Q: What does r²SCAN give for Cu$_2$La in P6/mmm, no. 191 (+1.6% [0001] uniaxial strain)?
A: The ρ$_{0λ}$ within the basal plane is 10.01 10⁻¹⁶ Ω m², the ρλ along the c-axis is 15.81 10⁻¹⁶ Ω m², the strain energy is 0.709 meV/atom and the axial stress under uniaxial loading (tensile positive) is 0.789 GPa.